| formula | space group | system | functional | mean bond length d_C–Ga from the defect C to its 4 nearest Ga atoms (64-atom host supercell, 1×1×1 k-mesh) [angstrom] | mean bond length d_S–Ga from the defect S to its 3 nearest Ga atoms (64-atom host supercell, 1×1×1 k-mesh) [angstrom] | net integrated spin magnetization [μ_B] |
|---|---|---|---|---|---|---|
| zinc-blende GaAs | F-43m | nearest-neighbor C_As–S_As pair, charge 0, Cs symmetry | r2SCAN | 2.054 | 2.463 | 0 |